When an In atom (with a share of the trapped electrons; neighbours O at 2.12, 2.14, 2.39 and 2.43 Å; nearest metal Ga at 2.64 Å; 1.92 Å from the defect) at an O vacancy (charge 0; the missing O was bonded to 1 In, 1 Ga and 2 Zn; nearest metals Ga at 1.5 Å, In at 1.9 Å, Zn at 2.4 Å, Zn at 2.5 Å and Zn at 3.6 Å) in a-InGaZnO<sub>4</sub> (low density, 5.24 g/cc) is calculated with r2SCAN ΔSCF (remark: not checked against measurements; a learned potential made the glass), the core-level In 3d binding-energy shift (relative to its element's mean in the defect-free film) is 0.02 eV.